Calculated properties

We ran PBEsol on Si-site As (As_Si) (next to 4 Co) in Co₂NiSi₆ (space group P3̄m1) (16.7% As) and found that its lattice constant a is 3.804 Å, its lattice constant c is 9.362 Å, its mean distance from the doped site to its 4 nearest neighbours is 2.349 Å and its change in volume per atom is 3.517 %. We ran PET-OMat-S+D3(BJ) (machine-learned potential) on a zinc-blende GaN(110) slab (space group F4̄3m) (6.4 Å film) and found that its surface energy is 2.11 J/m². We ran r2SCAN on the (010) surface of WMo (space group Cmmm) (9.0 Å film) and found that its surface energy is 3.29 J/m². We ran PBEsol on a HfTiSi₄(110) slab (space group F222) (8.5 Å film) and found that its surface energy is 2.39 J/m². When a neutral Sb-on-P antisite defect (Sb_P) in Al₄PAs₂Sb (space group Pmm2) (32-atom cell, from the pure elements) is calculated with PET-OMat-S+D3(BJ) (machine-learned potential), the defect formation energy is 1.24 eV. When CaScPt₄ (space group F4̄3m) is calculated with r2SCAN, the density of states within about 0.4 eV of the Fermi level is 0.640 states/eV per atom. We ran RPBE+D3 on a nanosheet of InGaSSe (space group P6₃mc) (2 layers) (remark: doubtful) and found that its ionization potential is 5.69 eV. We ran PBE on the (11-20) surface of GaAlNAs (space group R3m) (7.0 Å film) and found that its electron affinity is 3.89 eV. When Nb substituting for Ta (site 2 of 3) in Ta3WC2 (space group P3m1) (1 in 12) is calculated with PBEsol, the lattice constant a is 3.088 Å, the lattice constant c is 9.661 Å, the mean distance from the doped site to its 3 nearest neighbours is 2.172 Å and the change in volume per atom is 0.069 %. When Sn2Ge2Se2TeS (space group Pm) is calculated with rVV10, the energy of formation is -0.32 eV per atom. We ran PBEsol on a neutral S interstitial (Sᵢ) in Ba₂Ag₂CS (space group P6̄m2) (24-atom cell) and found that its density of states within about 0.4 eV of the Fermi level is 0.291 states/eV per atom. When In₄GaP₄As (space group Cm) is calculated with PBEsol, the mean electron mass is 0.04 electron masses. We ran PBE on TaMoS₄ (space group P6̄m2) (remark: doubtful: it includes the strain energy of another functional's geometry) and found that its energy of formation is -0.98 eV per atom. When a ThOs₂Si₂(100) slab (space group I4/mmm) (8.4 Å film) is calculated with rVV10, the work function is 4.47 eV. When Si-site In (In_Si) (site 1 of 9) in GeSi₉ (space group Cm) (1 in 27) is calculated with PBEsol, the lattice constant a is 12.89 Å, the lattice constant b is 3.868 Å, the lattice constant c is 9.502 Å, the mean distance from the doped site to its 4 nearest neighbours is 2.536 Å and the change in volume per atom is 1.800 %. We ran WC on a Ge₂SeTe(010) slab (space group Cm) (12.1 Å film) and found that its ionization potential is 4.86 eV. We ran LDA on a neutral Mo-on-Se antisite defect (Mo_Se) (next to 3 Mo) in NbMoSe₄ (space group P6̄m2) (24-atom cell, from the pure elements) (remark: doubtful: it includes the strain energy of another functional's geometry) and found that its defect formation energy is 4.72 eV. When the neutral P vacancy (V_P) in In₄AsP₃ (space group P4̄3m) (32-atom cell, from the pure elements) is calculated with PET-OMat-S+D3(BJ) (machine-learned potential), the defect formation energy is 2.14 eV. When a TaWN₂(112̄0) slab (space group P6̄m2) (8.7 Å film) is calculated with r2SCAN, the work function is 4.60 eV. When Bi-site Pb (Pb_Bi) in BiTaS₄ (space group P6̄m2) (1 in 4) is calculated with PBE+D3(BJ), the density of states within about 0.4 eV of the Fermi level is 0.647 states/eV per atom. We ran PBE on an InSc₂BN₄(010) slab (space group Cm) (3.4 Å film) (remark: doubtful: it includes the strain energy of another functional's geometry) and found that its surface energy is 0.45 J/m². We ran r2SCAN on As-site Sn (Sn_As) (site 3 of 7) in Ga₄Al₃As₇ (space group Cm) (1 in 21) and found that its lattice constant a is 6.971 Å, its lattice constant b is 4.027 Å, its lattice constant c is 23.13 Å, its mean distance from the doped site to its 4 nearest neighbours is 2.574 Å and its change in volume per atom is 1.250 %. We ran r2SCAN+D3(BJ) on the (0001) surface of beta-Ge3N4 (space group P63/m) (7.8 Å film) and found that its electron affinity is 5.15 eV. We ran r2SCAN on KNaAg4S3 (space group Cm) and found that its energy of formation is -0.56 eV per atom. When a Li₂ZnGe(110) slab (space group F4̄3m) (4.3 Å film) is calculated with LDA (remark: doubtful: it includes the strain energy of another functional's geometry), the surface energy is 0.88 J/m². When Zr substituting for Y in LaYO3 (space group P3m1) (1 in 6) is calculated with PBE+rVV10L (remark: doubtful: it includes the strain energy of another functional's geometry), the substitution energy is 2.21 eV. When a neutral Se vacancy in CaSeO4 (space group I41/a) (24-atom cell, from the pure elements) is calculated with r2SCAN, the defect formation energy is 6.58 eV. We ran HSE06 on a (11-20) film of VSe (about 7 Å thick) (remark: not the ground state; doubtful: this k-mesh is coarse for a metal) and found that its work function is 4.23 eV. When a neutral Cd interstitial (Cdᵢ) in Mg₃CdTe₄ (space group P4̄3m) (32-atom cell, from the pure elements) is calculated with MACE-MPA-0 (machine-learned potential), the defect formation energy is 1.77 eV. We ran PBEsol on CaPbTi₂O₆ (space group Pmm2) (remark: doubtful) and found that its lattice constant c is 4.423 Å. We ran LDA on a ZrTi₂N₃(100) slab (space group C2/m) (6.5 Å film) (remark: doubtful: it includes the strain energy of another functional's geometry) and found that its surface energy is 1.61 J/m². When Li₃InCo₂O₆ (space group C2/m) is calculated with HSE06, the calculated band gap is 4.18 eV.